First-principles data

MgGeN2 (space group P3m1) by PBE (remark: doubtful: it includes the strain energy of another functional's geometry) -> E<sub>f</sub> -0.38 eV per atom
WMoS<sub>2</sub>Se<sub>2</sub> (space group Cm, monoclinic) by r2SCAN+D3(BJ) -> directionally averaged hole effective mass (harmonic mean) 0.815 mₑ
CaSr<sub>3</sub>, film, in (111) orientation,, ≈14-Å-thick layer by LDA (VWN) (remark: doubtful) -> density of states within about 0.2 eV of the Fermi energy 1.188 states/eV per atom
SbVN2Cl2 (space group R3m), sheet, 1 layer by PBE+D3(BJ) -> density of states within about 0.2 eV of the Fermi energy 0.409 states/eV per atom, DOS spin polarization near E<sub>F</sub> 21.97 %, largest on-site spin moment 0.408 μ_B